DFT results

## Si0.5Ge0.5(100)-(2×1), with one H on each dimer atom, then modified (added HF: 4.9 per nm²), recoil ejection of SiF3 from the surface, kick along the outward normal to the group SiF3 as a whole, which has 1 Si-Ge bond to the surface and whose Si lies 1.44 Å below the highest atom, 1.22 nm² cell at 0 K, one trajectory after a recoil of 4.797 eV, the departing fragment being the kicked atoms with any ligands that hung on them, less any that have broken away
r²SCAN molecular dynamics results
remark: may be off, as the trajectory didn't conserve energy well
kinetic energy of the departing fragment along the surface normal at t = 16.3 fs: 4.58 eV
kinetic energy of the departing fragment along the surface normal at t = 31.3 fs: 4.06 eV
kinetic energy of the departing fragment along the surface normal at t = 49.3 fs: 3.29 eV
kinetic energy of the departing fragment along the surface normal at t = 68.8 fs: 2.44 eV
kinetic energy of the departing fragment along the surface normal at t = 92.8 fs: 1.55 eV
kinetic energy of the departing fragment along the surface normal at t = 124.3 fs: 0.69 eV

## hydroxylated monoclinic HfO2(-111), with 2.3 terminal OH and 2.3 bridging OH per nm², then modified (OH replaced by Br: 0.8 per nm²), recoil ejection of Hf from the surface, kick along the outward normal to the Hf atom, which has 6 Hf-O and 1 Hf-Br bonds to the surface and lies 2.12 Å below the highest atom, 1.31 nm² cell at 0 K, one trajectory after a recoil of 22.12 eV, the departing fragment being the kicked atoms with any ligands that hung on them, less any that have broken away
r²SCAN molecular dynamics results
kinetic energy of the departing fragment along the surface normal at t = 147.75 fs: 0.29 eV
kinetic energy of the departing fragment along the surface normal at t = 203.33 fs: 0.84 eV
kinetic energy of the departing fragment along the surface normal at t = 245.93 fs: 1.93 eV